DFT results

a-InGaZnO4 (cooling rate 270 K/ps), O atom (bonded to 1 In and 2 Ga at 1.86 to 2.23 Å), non-defective cell, melt-quench realization 3 / r2SCAN (remark: such values missed their lab check; a learned potential made the glass) / quadrupole coupling C_Q of ¹⁷O 5.40 MHz / field-gradient asymmetry η 0.10